Task: estimate the LAK result for interstitial O in a stack of amorphous HfO2 between TiN(111) electrodes with 5.2 more O per nm² (1.3 Å from the electrode's outer plane at interface 1, 8.6×10¹³ per cm²) (remark: one site in one model; the defect moves or rebonds away from this site; includes a wider rearrangement of the stack; not checked against measurements).
Answer: E_form (EF = electrode Fermi level, μ referenced to molecular O2) -5.93 eV